Crystal & System & Method & Remark & Maximum local spin moment [Bohr magnetons] \\
\hline
MnPSeS2 & sheet & HSE & not the ground state & 4.438 \\